CsLiCdO2 in C2/m by GGA-PBEsol => calculated widest band gap in the vicinity of the Fermi level 1.579 eV, calculated occupied-unoccupied gap 1.579 eV
V6Mo2Mn in C2/m, (010) surface, 6.4 Å film by r²SCAN => density of states within about 0.2 eV of the Fermi energy 1.138 states/eV per atom
Ba2Co5Ge4 in C2/m by PET-OMat-S (machine-learned potential) => enthalpy of formation -0.30 eV per atom
FeCoNi6 in Cmcm by EAM (force field) => bulk modulus K 172 GPa